First-principles data

Task: estimate the r²SCAN result for Cs2(CN)(N3) (Pnma).
Answer: net moment 0.00 μB per atom

Task: estimate the HSE result for NaNbO2 (P6_3/mmc).
Answer: net moment 0.00 μB per atom

Task: estimate the GGA-PBEsol result for LiBF4 (Pmn21).
Answer: net moment 0.00 μB per atom

Task: estimate the r²SCAN result for NaTl3 (Pm-3m).
Answer: net moment 0.00 μB per atom

Q: What does r2SCAN+rVV10 give for Rb7NaZn2O6 (P-1)?
A: The net moment is 0.00 μB per atom.

Q: What does r²SCAN give for MoRe2B2 (P4/mbm)?
A: The net moment is 0.00 μB per atom.

Q: What does r²SCAN give for Hf2PdGe2 (I4/mmm)?
A: The net moment is 0.00 μB per atom.

Q: What does r2SCAN+rVV10 give for Li5Ir2 (P4/mbm)?
A: The net moment is 0.00 μB per atom.

Q: What does r²SCAN give for PbHfO3 (P4mm)?
A: The net moment is 0.00 μB per atom.

Task: estimate the r²SCAN result for La4Ti3O12 (R-3).
Answer: net moment 0.00 μB per atom

Task: estimate the GGA-PBEsol result for AgHfF5 (I-4).
Answer: net moment 0.00 μB per atom

Q: What does r²SCAN give for ZrV2O6Br2 (P-3m1)?
A: The net moment is 0.00 μB per atom.

Task: estimate the r2SCAN+rVV10 result for CsBrClF (Cm).
Answer: net moment 0.00 μB per atom

Task: estimate the HSE06+D3 result for β-SbO2 (C2/c).
Answer: net moment 0.00 μB per atom

Q: What does r²SCAN give for LuTcB4 (Pmma)?
A: The net moment is 0.00 μB per atom.

Q: What does r²SCAN give for CaAg2As2 (I4/mmm)?
A: The net moment is 0.00 μB per atom.